We ran HSE06-D3(BJ) on the band of the Si-O stretch of OH bonded to Si (mixed with the motion of the slab's own bonds; one mode per cell) at the reacting site after the step O-HfCl3* + H2 → O-HfHCl2* + HCl (earlier: HfCl4 binds at O-H and loses Cl as HCl) on α-cristobalite SiO2(101) surface with 4.9 single silanol groups per nm² (1.6 nm² per periodic cell) (remark: not checked against measurements; the product may have lower forms) and found that its IR intensity per cell from the dynamic dipole normal to the surface is 24 km/mol.
When the band of the Si-N stretch of NH2 bonded to Hf and Si (mixed with the motion of the slab's own bonds; symmetric Si-N stretch of N bonded to Hf and two Si; 5 modes per cell) at the reacting site after the step N-HfCl2(NH2)* + NH3 → N-HfCl(NH2)2* + HCl (earlier: HfCl4 binds at N-H and loses Cl as HCl, then NH3 replaces the grafted group's Cl with NH2, releasing HCl) on β-Si3N4(0001) with 6.0 NH2 and 6.0 NH per nm² (1.5 nm² cell) is calculated with r2SCAN+rVV10 (remark: not checked against measurements; the product may have lower forms; less sure, as it couples to atoms that were held), the IR intensity per cell from the dynamic dipole normal to the surface is 180 km/mol.
When the band of the antisymmetric deformation of SiH3 bonded to Si (mixed with the antisymmetric deformation of SiH3 bonded to Ge; 2 modes per cell) at the reacting site after the step Si2H6(g) → SiH3* + SiH3* (at the two atoms of one dimer (bare Si and bare Ge)) on Si(001)-(2×1) slab with the remaining surface sites passivated by hydrogen (2.4 nm² per periodic cell) is calculated with r2SCAN+rVV10 (remark: not checked against measurements; the product may have lower forms), the IR intensity per cell from the dynamic dipole normal to the surface is 3.4 km/mol.
We ran rev-vdW-DF2 on the band of the Ru-C stretch of CH bonded to two C, Pt and Ru (mixed with the skeletal bend at CH bonded to two C, Pt and Ru; 2 modes per cell) at the reacting site after the step Pt(MeCp)Me3 → C9H15Pt* + H* (Pt(MeCp)Me3 dissociates at a C-H bond of the ring's methyl) on bare Ru(0001) (1.0 nm² cell) (remark: not checked against measurements; the product may have lower forms) and found that its IR intensity per cell from the dynamic dipole normal to the surface is 14 km/mol.
When the band of the antisymmetric Si-O stretch of O bonded to Ga and Si (mixed with the Ga-O stretch of O bonded to Ga and Si; one mode per cell) at the reacting site after the step O-H* + O-SiH3* → (O)2SiH2* + H2 (earlier: SiH3(NiPr2) binds at O-H and loses NiPr2 as HNiPr2) on amorphous InGaZnO4 surface model (OH coverage = 6.9 nm⁻²) (1.2 nm² per periodic cell) is calculated with GGA-PBEsol (remark: not checked against measurements; one small patch, and a learned potential made the glass; the product may have lower forms; rough, from few k-points), the infrared band strength per cell, summed over the two in-plane axes is 270 km/mol.